{"compound": "tetragonal GeO₂(1 0 0) surface", "system": "8.9 Å film", "method": "DFT-r2SCAN", "surface energy σ [J/m²]": 1.19}
{"compound": "Mo₂Re(1 0 0) surface", "space_group": "Fmmm, No. 69", "system": "7.8 Å film", "method": "DFT (LDA)", "remark": "doubtful: it includes the strain energy of another functional's geometry", "surface energy σ [J/m²]": 3.66}